Simulation summary

Task: estimate the BEEF-vdW result for Mn2InGa2 (space group Cmmm) (remark: not the ground state).
Answer: volume 17.2 Å³/atom

Q: What does DFT (PBEsol) give for Al3P2Sb (space group P-4m2)?
A: The volume is 23.1 Å³/atom.